Formula, Space group, System, Theory, Result
orthorhombic YCo₂CmO₆, Pmc2₁, -, r2SCAN+U, volume 10.6 Å3/atom
tetragonal NiPtIn₄, P4/mmm, -, r2SCAN meta-GGA, λ_dip (reflectance) 540 nm; R at the reflectance dip 49 %
tetragonal Hf₄TiPd, P4/mmm, -, r2SCAN meta-GGA, B_0 107 GPa
orthorhombic VCrFe₁₄, Cmmm, -, r2SCAN meta-GGA, volume 11.8 Å3/atom
Sc2ZrB6, P6/mmm, -, r2SCAN meta-GGA, elastic constant C11 534 GPa; elastic constant C12 48.9 GPa; elastic constant C13 83.2 GPa; elastic constant C33 413 GPa; elastic constant C44 214 GPa
orthorhombic Ca₂YPt₃, Cmmm, -, r2SCAN meta-GGA, ε_2 at 0.5 eV excluding the intraband (Drude) term 16; ε_2 at 0.75 eV excluding the intraband (Drude) term 11; ε_2 at 1 eV excluding the intraband (Drude) term 24; ε_2 at 1.25 eV excluding the intraband (Drude) term 35; ε_2 at 1.5 eV excluding the intraband (Drude) term 29; ε_2 at 2 eV excluding the intraband (Drude) term 12
C7H12O4, C2, -, r2SCAN+rVV10, occupation n_2p per C atom 2.7; C 2p-band center vs. VBM (occupied states) -4.65 eV; occupation n_1s per H atom 0.6; H 1s-band center vs. VBM (occupied states) -4.67 eV; occupation n_2p per O atom 4.6; O 2p-band center vs. VBM (occupied states) -3.79 eV
tetragonal ZnFeSnO₄, P4₁22, Mössbauer signal from 119Sn nuclei, r2SCAN meta-GGA, isomer shift (IS) at the Sn site relative to CaSnO₃ or SnO₂ 0.30 mm/s; ΔE_Q(Sn) 0.32 mm/s; electric field gradient V_zz at Sn -3.66 ×10²¹ V/m²; EFG asymmetry parameter η at the Sn site 0.61